Computed values

[r²SCAN with HSE06 band edges] monoclinic Mo₂InBi₃O₁₂ (space group C2/c, #15), bismuth vacancy defect (v_Bi), Wyckoff position 4e at (0, 0.16, 0.25): unpaired-electron count n_unp at a net charge of +2 = 1, unpaired-electron count n_unp at a net charge of +1 = 2, unpaired-electron count n_unp at a net charge of 0 = 1, unpaired-electron count n_unp at a net charge of -1 = 0.00, unpaired-electron count n_unp at a net charge of -3 = 0.00